First-principles data

Within PBE+D3(BJ), a two-dimensional (2D) nanosheet of Sn$_{3}$MgO$_{4}$ (Amm2) (1 layer thick) is found to have a mean electron mass of 0.57 m_e.